{"compound": "YF3(010) facet", "system": "top Y atom (originally bonded to 8 F) carrying 1 py (py = pyridine), 1.66 nm² slab cell", "method": "r2SCAN+rVV10", "Bader atomic charge of Y [e]": 2.41, "sum of the Bader charges of the ligands [e]": 0.08, "outward relaxation of the Y atom [Å]": 0.15, "shortest Y–surface bond length [Å]": 2.26, "residual coordination number of the Y atom to the surface": 8}